First-principles data

crystal  case  theory  remark  nuclear quadrupole coupling constant C_Q of ¹⁷O [MHz]
amorphous InGaZnO4 (cooled at 3 K/ps)  O atom (bonded to 3 In and 1 Zn; 3.42 Å from the defect) at an O vacancy holding one H (charge +1; as H on metal; the missing O was bonded to 2 In and 1 Ga; nearest metals Ga at 1.9 Å, In at 2.0 Å, In at 2.4 Å, Ga at 3.3 Å and Zn at 3.4 Å)  LAK on r²SCAN geometries  such values missed their lab check; a learned potential made the glass  2.51